When a NiHfSi2(100) slab in Pmn21 (3.8 Å film) is calculated with MACE-MPA-0 (machine-learned potential), the surface energy is 1.5 J/m2.
When a PdS2(100) slab in Pbca (8.3 Å film) is calculated with GGA-PBEsol (remark: doubtful: it includes the strain energy of another functional's geometry), the surface energy is 0.8 J/m2.
We ran r²SCAN on an ordered PbS0.5Se0.5(11-20) slab in R-3m (6.5 Å film) and found that its surface energy is 0.6 J/m2.
When the (001) facet of ferrite (Fe) (8.5 Å film) is calculated with GGA-PBEsol (remark: doubtful: it includes the strain energy of another functional's geometry), the surface energy is 3.0 J/m2. As measured, Fe (Im-3m) has a mean surface energy of 2.1 J/m² (generally measured just below the melting point).
We ran MACE-MPA-0 (machine-learned potential) on a KCNS(010) slab in Pbcm (9.9 Å film) and found that its surface energy is 0.2 J/m2.
When a PbSnS2(110) slab in P4/mmm (8.7 Å film) is calculated with PET-OMat-S (machine-learned potential), the surface energy is 0.2 J/m2.
When a zinc blende InSb(110) slab in F-43m (11.4 Å film) is calculated with SevenNet-0 (machine-learned potential), the surface energy is 0.3 J/m2.
When a CaFCl(11-20) slab in P63/mmc (3.9 Å film) is calculated with PBE+D3(BJ) (remark: doubtful: it includes the strain energy of another functional's geometry), the surface energy is 0.5 J/m2.
When a Ga2BSbAs2(11-20) slab in P3m1 (9.7 Å film) is calculated with r²SCAN, the surface energy is 0.7 J/m2.
We ran PET-OMat-S (machine-learned potential) on an ordered BiSbSe1.5Te1.5(010) slab in Cm (4.2 Å film) and found that its surface energy is 0.1 J/m2.
When a β-Sn3N4(0001) slab (8.7 Å film) is calculated with GGA-PBE, the surface energy is 1.5 J/m2.
We ran r²SCAN on the (100) surface of AlNO4 in P21 (11.6 Å film) (remark: doubtful: it includes the strain energy of another functional's geometry) and found that its surface energy is -0.5 J/m2.
We ran PET-MAD-S 1.6 (machine-learned potential) on a CaF2-type CoSi2(111) slab (18.4 Å film) and found that its surface energy is 1.5 J/m2.
When the (0001) surface of η-TiNi3 in P63/mmc (10.4 Å film) is calculated with MACE-MPA-0 (machine-learned potential), the surface energy is 2.0 J/m2.
When a chalcopyrite GaCuSe2(110) slab (7.9 Å film) is calculated with rVV10 (remark: doubtful: it includes the strain energy of another functional's geometry), the surface energy is 0.5 J/m2.
We ran EAM (force field) on a L10 PtCo(101) slab (10.9 Å film) and found that its surface energy is 2.4 J/m2.
When an ordered Hf0.5Ti0.5O2(100) slab in I-4m2 (7.8 Å film) is calculated with GGA-PBEsol, the surface energy is 0.8 J/m2.
When an Au(001) slab in Fm-3m (12.2 Å film) is calculated with GGA-PBE (remark: doubtful: it includes the strain energy of another functional's geometry), the surface energy is 0.9 J/m2. As measured, Au (Fm-3m) has a mean surface energy of 1.39 J/m² (at the melting point).
We ran PET-OMat-S+D3(BJ) (machine-learned potential) on an Al2GaAs2Sb(11-20) slab in P3m1 (6.2 Å film) and found that its surface energy is 0.8 J/m2.
When a hexagonal delafossite CuScO2(11-20) slab (8.0 Å film) is calculated with rigid-ion Morse (force field), the surface energy is 1.2 J/m2.
When the (110) surface of TaTiRu2 in P4/mmm (8.7 Å film) is calculated with GGA-PBE (remark: doubtful: it includes the strain energy of another functional's geometry), the surface energy is 2.2 J/m2.
We ran PW91 on a NbN(110) slab in I41md (5.1 Å film) (remark: doubtful: it includes the strain energy of another functional's geometry) and found that its surface energy is 2.7 J/m2.
When the (010) surface of FeB-type YNi in Pnma (4.1 Å film) is calculated with GGA-PBEsol, the surface energy is 1.4 J/m2.
When a CuNb(11-20) slab in P63/mmc (8.0 Å film) is calculated with GGA-PBE (remark: doubtful: it includes the strain energy of another functional's geometry), the surface energy is 1.0 J/m2.
When a MnLi2O2(0001) slab in P-3m1 (15.7 Å film) is calculated with GGA-PBEsol, the surface energy is 0.5 J/m2.
We ran optB88-vdW on the (010) surface of orthorhombic NiGe in Pnma (5.1 Å film) (remark: doubtful: it includes the strain energy of another functional's geometry) and found that its surface energy is 1.6 J/m2.
When an Al2NP(11-20) slab in P3m1 (6.9 Å film) is calculated with r²SCAN, the surface energy is 0.5 J/m2.
When a W2Ta(001) slab in Fmmm (6.7 Å film) is calculated with EAM (force field), the surface energy is 2.5 J/m2.
When a NbTiZrN3(010) slab in Imm2 (6.6 Å film) is calculated with PET-MAD-S 1.6 (machine-learned potential), the surface energy is 1.2 J/m2.
We ran GGA-PBE on the (001) surface of Sn4Ge3 in C2/m (6.2 Å film) and found that its surface energy is 0.3 J/m2.
When an In3Ni2(10-10) slab in P-3m1 (11.3 Å film) is calculated with SevenNet-0 (machine-learned potential), the surface energy is 0.9 J/m2.
When a Sn2Pb2Ga(100) slab in P2/c (18.3 Å film) is calculated with DFT-LDA (remark: doubtful: it includes the strain energy of another functional's geometry), the surface energy is 0.5 J/m2.